[r2SCAN+U] triclinic Li₂Mn₃F₈ [P1̄]: average Bader volume per Li atom = 3.0 Å3, average Bader volume per Mn atom = 10.1 Å3, average Bader volume per F atom = 14.4 Å3
[r2SCAN meta-GGA] cubic Sr₃Ni₄Zn₄ [I4̄3m]: intraband plasma frequency = 3.07 eV, rms electron group velocity at EF = 2.80 ×10⁵ m/s, product of electrical resistivity ρ and carrier mean free path λ = 16.9 ×10⁻¹⁶ Ω m²